First-principles data

According to PBEsol on HSE06 geometries, a Sc–Zn defect pair (Sc$_{\mathrm{Ga}}$–Zn$_{\mathrm{Ga}}$) in Ga1 N1 (charge 0, spin 1/2, about Cs symmetry, nucleus: Sc with 4 N at 2.06 Å, part of the defect, 5.05 Å from the atom with the most spin) has a net unpaired spin inside the atomic Voronoi polyhedron of 0.011 electrons.
At the DD-PBE0 on HSE06 geometries level, Mo incorporated on the Al sublattice in Al1 N1 (charge +2, spin 1/2, about Cs symmetry, nucleus: Mo with 4 N at 1.88 to 1.95 Å, part of the defect and with the most spin) shows a net unpaired spin inside the atomic Voronoi polyhedron of 0.759 electrons.
At the r²SCAN on HSE06 geometries level, a Cl–F defect pair (Cl$_{\mathrm{C}}$–F$_{\mathrm{i}}$) in 4H-SiC (4H polytype, charge -1, spin 1/2, on the hexagonal site of C, about C1 symmetry, nucleus: Si with 4 C at 1.85 to 1.88 Å, 2.65 Å from the atom with the most spin) shows a net unpaired spin inside the atomic Voronoi polyhedron of 0.048 electrons.
According to r²SCAN on HSE06 geometries, Co on Ge's site in diamond-cubic Ge [Fd-3m] (at the measured lattice, charge -2, spin 3/2, about Td symmetry, nucleus: Ge with 1 Co at 2.35 Å and 3 Ge at 2.45 Å, 2.35 Å from the atom with the most spin, mean of 4 alike) has a net unpaired spin inside the atomic Voronoi polyhedron of 0.043 electrons.
According to PBEsol on HSE06 geometries, a S–Zr defect pair (S$_{\mathrm{O}}$–Zr$_{\mathrm{Hf}}$) in monoclinic HfO$_2$ (charge +1, spin 1/2, on the O site with 3 Hf at a mean 2.08 Å, about C1 symmetry, nucleus: Hf with 6 O at 2.06 to 2.18 Å and 1 S at 2.44 Å, 2.44 Å from the atom with the most spin) (remark: this charge is never the stable one) has a net unpaired spin inside the atomic Voronoi polyhedron of 0.001 electrons.
According to HSE, Ga incorporated on the Zr sublattice in monoclinic ZrO$_2$ (charge 0, spin 1/2, about C1 symmetry, nucleus: Zr with 7 O at 2.03 to 2.28 Å, 2.28 Å from the atom with the most spin) (remark: a lower, rearranged state exists) has a net unpaired spin inside the atomic Voronoi polyhedron of -0.011 electrons, a local s-channel spin population (PAW-sphere projection) of -0.002 electrons, a p-orbital spin population in the atom's PAW sphere of -0.001 electrons and a N$_d$↑ − N$_d$↓ in the atom's PAW sphere of -0.008 electrons.
According to HSE, a Ti–Y defect pair (Ti$_{\mathrm{Hf}}$–Y$_{\mathrm{Hf}}$) in Hf1 O4 Zr1 [Pc, no. 7] (polar orthorhombic phase, Hf and Zr in alternate (001) planes, charge 0, spin 1/2, about C1 symmetry, nucleus: Ti with 7 O at 1.87 to 2.35 Å, part of the defect, 2.14 Å from the atom with the most spin) (remark: a lower, rearranged state exists) has a net unpaired spin inside the atomic Voronoi polyhedron of -0.039 electrons, a local s-channel spin population (PAW-sphere projection) of -0.002 electrons, a p-orbital spin population in the atom's PAW sphere of -0.003 electrons and a N$_d$↑ − N$_d$↓ in the atom's PAW sphere of -0.037 electrons.
At the r²SCAN on HSE06 geometries level, a Ga–Ni defect pair (Ga$_{\mathrm{Si}}$–Ni$_{\mathrm{i}}$) in Si (charge 0, spin 1/2, about Cs symmetry, nucleus: Si with 4 Si at 2.34 to 2.36 Å, 4.47 Å from the atom with the most spin, mean of 2 alike) shows a net unpaired spin inside the atomic Voronoi polyhedron of 0.019 electrons.